First-principles data

formula  symmetry  system  theory  remark  surface energy [J/m2]
Hf3Pd5  P4/mmm, No. 123  (110) facet, 12.0 Å slab  mBEEF  doubtful: it includes the strain energy of another functional's geometry  1.5
BaLa3  P4/mmm, No. 123  (110) facet, 10.5 Å slab  HISS  doubtful: it includes the strain energy of another functional's geometry  0.5
Fe2LuSi2  I4/mmm, No. 139  (100) facet, 5.8 Å slab  PET-OMat-S (machine-learned potential)  -  2.2
CrN5Ti4  I4/mmm, No. 139  (001) facet, 10.4 Å slab  HISS  not the ground state; doubtful: it includes the strain energy of another functional's geometry  1.8
LiNbO3-type MgTiO3  R3c  (11-20) surface, 5.1 Å film  HISS  doubtful: it includes the strain energy of another functional's geometry  1.4
Cd2HgZn2S5  Cm  (010) surface, 6.0 Å film  r²SCAN  -  0.5
BiOsSe  P21/c, No. 14  (010) facet, 9.6 Å slab  TPSS  doubtful: it includes the strain energy of another functional's geometry  0.9
LiSSb  P21/m, No. 11  (010) facet, 10.9 Å slab  GGA-PBEsol  doubtful: the cells may differ in a second way, such as a distortion that only some of them made, so their differences needn't come from the stated change  0.5
ordered In0.6Ga0.4P  I-4m2, No. 119  (100) facet, 4.0 Å slab  LDA  doubtful: it includes the strain energy of another functional's geometry  0.7
Ba4Ca3Sr2  C2/m, No. 12  (100) facet, 9.4 Å slab  GGA-PBEsol  -  0.4
Mg4LaIr2  P42/mnm  (100) surface, 4.2 Å film  GGA-PBEsol  -  1.2
NaCa3Bi2H  Immm  (100) surface, 4.6 Å film  GGA-PBEsol  -  0.7